With r2SCAN+rVV10, we obtain for Pb(001) on a rhombohedral perovskite-structured LaAlO3(10−14) substrate an equilibrium interfacial distance d0 of 2.41 Å.
With r2SCAN+rVV10, we obtain for Au(001) on an andalusite-structured Al2SiO5(001) substrate an equilibrium interfacial distance d0 of 2.05 Å.
Calculations on Pt in place of Co at the interface of CoSi2(001) on Si0.5Ge0.5(001) (0.81×10¹⁴ per cm²) with r2SCAN meta-GGA (remark: the contact is strongly strained; an idealized interface; this method failed its lab check) yield an E(solute at interface) − E(solute in bulk CoSi2) of 0.25 eV.
Calculations on Au(111) on Nb2C(01−11) (anti-CdI2 structure) with r2SCAN+rVV10 yield a work of separation (WoS) of 2.98 J/m², a work of adhesion (capped at twice the metal surface energy) of 2.45 J/m², a Young's contact angle of 0 deg and an equilibrium interfacial distance d0 of 2.17 Å.
With dielectric-dependent PBE0, we obtain for amorphous Si0.8Ga0.2O1.9 on monolayer WS2 (remark: a learned potential made the glass; this method failed its lab check) a calculated band-gap energy of the gate insulator of 8.219 eV.
With r2SCAN+rVV10 with HSE06 band edges, we obtain for PtCoO2(01-12) (R-3m) on NaHF2(01-12) (R-3m) (remark: this method failed a lab check: a barrier's change between two metals on one substrate) a ΦBn of 3.95 eV and a ΦBp of 5.46 eV.
Calculations on the ZnO(10-10)/TiRh3 interface with r2SCAN with HSE06 band edges (remark: this method failed its lab check) yield a ΦBn of -0.11 eV and a ΦBp of 2.61 eV.
With r2SCAN with HSE06 band edges, we obtain for the ZnO(0001)/TaPd2 interface (remark: this method failed its lab check) a ΦBn of -0.83 eV and a ΦBp of 3.33 eV.
With r2SCAN with HSE06 band edges, we obtain for the Si(100)/MoPt2Si3 interface (remark: this method failed its lab check) a ΦBn of 0.72 eV and a ΦBp of 0.40 eV.
With r2SCAN+rVV10 with HSE06 band edges, we obtain for Pd(111) on an antifluorite-structured Li2O(111) substrate a ΦBn of 5.05 eV.
With r2SCAN+rVV10 with HSE06 band edges, we obtain for Pnma BaCu2Se2(001) on P-1 In4Sn3O12(001) a ΔEv (BaCu2Se2 relative to In4Sn3O12) of 2.58 eV and a ΔEc (BaCu2Se2 relative to In4Sn3O12) of 1.49 eV.
With r2SCAN with HSE06 band edges, we obtain for the ZnSe(001)/Yb interface (remark: this method failed a lab check: a barrier's change between two contacts on one III–V crystal; this method failed a lab check: a barrier's change between two nitrides or other such compounds on Si or Ge) a ΦBn of -0.13 eV and a ΦBp of 2.42 eV.
With r2SCAN with HSE06 band edges, we obtain for crystalline NbZrC2 on amorphous HfO2 with 2 O/nm² between them (remark: a learned potential made the glass; doubtful) a ΦBp of 2.693 eV.
Calculations on Al(111) (Fm-3m) on Na2Se(111) (Fm-3m) with r2SCAN+rVV10 with HSE06 band edges (remark: this method failed a lab check: a barrier's change between two metals on one substrate) yield a ΦBn of 0.94 eV and a ΦBp of 2.01 eV.
Calculations on the crystalline Zr3Ti/a-HfSiO4 interface, with 4.5 interfacial O atoms per nm² with r2SCAN with HSE06 band edges (remark: a learned potential made the glass; doubtful) yield a ΦBp of 4.857 eV.
With r2SCAN meta-GGA, we obtain for the diamond(110)/WB2 interface an energy per unit interface area of 4.65 J/m².
With r2SCAN+rVV10 with HSE06 band edges, we obtain for Re(0001) on a rutile-structured SnO2(101) substrate (remark: the interface didn't stay intact) a ΦBn of -0.11 eV.
With r2SCAN+rVV10, we obtain for NiAl(110) on a Zr-ended orthorhombic perovskite-structured CaZrO3(010) substrate (remark: this method failed a lab check: a work of adhesion's change between two substrates) a work of separation (WoS) of 1.28 J/m², a work of adhesion (capped at twice the metal surface energy) of 1.28 J/m² and a Young's contact angle of 111 deg.
Calculations on the AlN(000-1)/HfW2 interface with r2SCAN with HSE06 band edges (remark: this method failed its lab check) yield a ΦBn of 1.11 eV and a ΦBp of 4.49 eV.
With r2SCAN+rVV10 with HSE06 band edges, we obtain for a bilayer with ZrSeS on top of ZrSSe a ΔEc (ZrSeS relative to ZrSSe) of 0.099 eV.
Calculations on Cmcm YGe(001) on Pmc21 InGaN2(010) [wurtzite (10-10)] with r2SCAN+rVV10 yield a shortest interatomic distance across the interface of 2.23 Å and an interface dipole potential of -0.69 eV.
Calculations on the ZnO(000-1)/ZrMo2 interface with r2SCAN meta-GGA yield an energy per unit interface area of -4.39 J/m².
With r2SCAN+rVV10 with HSE06 band edges, we obtain for InGa3N4(010) (Cm) [wurtzite (11-20)]/La4Ti3O12(10-14) (R-3) a ΔEv (InGa3N4 relative to La4Ti3O12) of 2.18 eV and a ΔEc (InGa3N4 relative to La4Ti3O12) of -0.12 eV.
Calculations on Ti3SiC2 on diamond(110) with r2SCAN meta-GGA yield an energy per unit interface area of 0.43 J/m².
Calculations on the 4H-SiC(000-1)/FeB4 interface with r2SCAN with HSE06 band edges (remark: this method failed its lab check) yield a ΦBn of 1.01 eV and a ΦBp of 2.12 eV.
Calculations on amorphous Mg0.9Ga0.1O1.05 on 4H-SiC with r2SCAN meta-GGA (remark: a learned potential made the glass) yield a dielectric layer mass density of 3.166 g/cm3 and an ε∞ of the gate dielectric of 2.950.
With r2SCAN+rVV10, we obtain for P63/mmc La(0001) on I41/amd HfSiO4(101) a shortest interatomic distance across the interface of 2.36 Å and an interface dipole potential of 1.07 eV.
With r2SCAN+rVV10, we obtain for Cmc21 Ge2ON2(100) on Fdd2 Au2O3(010) a work of interfacial separation of 2.32 J/m², a shortest interatomic distance across the interface of 1.82 Å and an interface dipole potential of 2.55 eV.
Calculations on NbB2 on β-Ga2O3(100) with r2SCAN with HSE06 band edges (remark: this method failed its lab check) yield a ΦBn of 0.36 eV and a ΦBp of 3.83 eV.
With r2SCAN+rVV10, we obtain for CdCl2(0001) (R-3m) with a GaN(0001)A (P63mc) overlayer a work of interfacial separation of 0.92 J/m², a shortest interatomic distance across the interface of 2.22 Å and an interface dipole potential of -1.03 eV.
With r2SCAN+rVV10, we obtain for NbP(101) (I41md) with an YB6(111) (Pm-3m) overlayer a work of interfacial separation of 1.96 J/m², a shortest interatomic distance across the interface of 1.90 Å and a work function of YB6 minus that of NbP of -0.44 eV.
Calculations on VNi2Ga on 3C-SiC(001) with r2SCAN meta-GGA yield an energy per unit interface area of 1.80 J/m².